DFT results

crystal, symmetry, system, method, result, lab value
LuOs, Fm-3m, -, DFT-r2SCAN, density 14.00 g cm⁻³; cohesion energy 5.52 eV atom⁻¹, -
YCdSbTe, P3m1, -, DFT-PBE, density 5.66 g cm⁻³; decomposition energy (negative if stable) 62 meV per atom; cohesion energy 3.29 eV atom⁻¹, -
Bi₂FeOs₃O₁₄, C2/m, -, DFT-r2SCAN, density 8.10 g cm⁻³; decomposition energy (negative if stable) 142 meV per atom; cohesion energy 4.75 eV atom⁻¹; total DOS at the Fermi energy 0.28 per eV per atom, -
RbIrSe2, R-3m, -, DFT-PBE, density 7.34 g cm⁻³; decomposition energy (negative if stable) 2 meV per atom; cohesion energy 3.93 eV atom⁻¹, -
CdNiTe, F4̄3m, -, DFT-r2SCAN, density 8.22 g cm⁻³; decomposition energy (negative if stable) 249 meV per atom; cohesion energy 2.79 eV atom⁻¹; total DOS at the Fermi energy 0.26 per eV per atom, -
KNi2Te2, I4/mmm, -, DFT-r2SCAN, density 5.69 g cm⁻³; decomposition energy (negative if stable) 25 meV per atom; cohesion energy 3.40 eV atom⁻¹; total DOS at the Fermi energy 0.34 per eV per atom, -
UHf2ZrN4, R-3m, -, DFT-r2SCAN, density 12.38 g cm⁻³; decomposition energy (negative if stable) 22 meV per atom; cohesion energy 7.24 eV atom⁻¹; total DOS at the Fermi energy 0.37 per eV per atom, -
MgAl₂H₈, P1, -, vdW-DF-cx, density 1.30 g cm⁻³; decomposition energy (negative if stable) 73 meV per atom, MgAl2H8 (P-3m1): density 1.1 g/cm³
BaZn2Ga2, I4/mmm, -, DFT-r2SCAN, density 6.15 g cm⁻³; cohesion energy 2.49 eV atom⁻¹; total DOS at the Fermi energy 0.429 per eV per atom, -
NiAs-type MgTe, P6₃/mmc, -, r2SCAN+rVV10, density 4.85 g cm⁻³; cohesion energy 3.17 eV atom⁻¹, "MgTe (hexagonal, P63mc): density 3.86 g/cm³; MgTe (phase not stated): cohesive energy 2.86 eV per atom (heats of formation)"
Ca₂VO₄, Cmce, -, r2SCAN+U, density 3.90 g cm⁻³; decomposition energy (negative if stable) 10 meV per atom, -
PaOF₃, Cmcm, -, r2SCAN+rVV10, density 6.60 g cm⁻³; cohesion energy 6.43 eV atom⁻¹, -
Tb₂S₃, R3̄c, -, DFT-r2SCAN, density 5.37 g cm⁻³; decomposition energy (negative if stable) 24 meV per atom, "Tb2S3 (orthorhombic, Pnma): density 6.35 g/cm³"
Rb₃NiO₂(O₂)₂, C2/c, -, r2SCAN+U, density 3.40 g cm⁻³; decomposition energy (negative if stable) 33 meV per atom, -
Nb4NiB4, Immm, -, DFT-PBE, density 7.64 g cm⁻³; decomposition energy (negative if stable) 37 meV per atom; cohesion energy 7.10 eV atom⁻¹; total DOS at the Fermi energy 0.51 per eV per atom, -
MgPd, P4/mmm, spin polarization neglected, DFT-r2SCAN, density 6.93 g cm⁻³; cohesion energy 3.62 eV atom⁻¹; total DOS at the Fermi energy 0.33 per eV per atom, -